crystal	space group	system	method	result
W2FeB2	P4/mbm	+1.5% uniaxial deformation along [001], cell otherwise fixed	DFT-LDA	density of states N(E) averaged over approximately E_F ± 0.2 eV 0.591 states/eV per atom; electron spin polarization in an energy window around E_F -49.20 %; maximum atom-resolved spin moment 1.278 Bohr magnetons; elastic strain energy 3.726 meV/atom; uniaxial tensile stress (negative in compression) 7.413 GPa
Zr2Mo3Ni	R-3m	-	r2SCAN meta-GGA	density of states N(E) averaged over approximately E_F ± 0.2 eV 1.002 states/eV per atom